[SevenNet-0 (machine-learned potential)] PdPTe (space group Cm), neutral interstitial H, 24-atom simulation cell, with respect to the elemental phases: defect formation energy = 0.3 eV
[MACE-MPA-0+D3(BJ) (machine-learned potential)] Al3PAs2 (space group P3m1), neutral Al vacancy (next to 4 As), 24-atom simulation cell, with respect to the elemental phases: defect formation energy = 3.8 eV
[SevenNet-0+D3(BJ) (machine-learned potential)] ZnSnO3 (space group R32), neutral Sn vacancy, 40-atom simulation cell, with respect to the elemental phases: defect formation energy = 9.9 eV
[DFT-PBE] InGaSb2 (space group P-4m2), neutral Ga vacancy (site 1 of 2), 24-atom simulation cell, with respect to the elemental phases: defect formation energy = 2.2 eV
[DFT-PBE] SnO2 (space group Cmmm), neutral O vacancy (site 2 of 2), in-plane strain: -2.4% biaxial, plane: (110), cell size: 24 atoms, μ_O at the O-rich limit: defect formation energy = 3.9 eV
[DFT-r2SCAN] willemite-II Si3N4 (space group I-43d), neutral Si vacancy, 28-atom cell, Si-rich: defect formation energy = 10.6 eV
[DFT (LDA)] W2Mo2S5Se3 (space group P3m1), neutral Mo vacancy (site 2 of 2), 36-atom simulation cell, with respect to the elemental phases (remark: doubtful: it includes the strain energy of another functional's geometry): defect formation energy = 6.0 eV
[DFT-PBEsol] GeC (space group P3m1), neutral Ge vacancy (site 4 of 5), 30-atom supercell, C-rich conditions: defect formation energy = 7.8 eV
[MACE-MPA-0 (machine-learned potential)] CsInO2 (space group P63/mmc), neutral O vacancy, 32-atom simulation cell, with respect to the elemental phases: defect formation energy = 4.4 eV
[DFT-PBE] MnO (space group R-3m), neutral O vacancy, 28-atom supercell, O-rich conditions: defect formation energy = 4.1 eV
[DFT-PBEsol] LiAg3 (space group P63/mmc), neutral Li vacancy, 24-atom supercell, Ag-rich conditions: defect formation energy = 1.0 eV
[PET-MAD-S 1.6 (machine-learned potential)] TiMoS2Se2 (space group P3m1), neutral Se vacancy (next to 3 Mo), 24-atom cell, from the pure elements (remark: doubtful: it includes the strain energy of another functional's geometry): defect formation energy = 2.8 eV